formula, space group, system, theory, specific surface energy [J m-2]
tetragonal niobium phosphide(110), No. 109, 3.5 Å slab, DFT (PBEsol), 2.41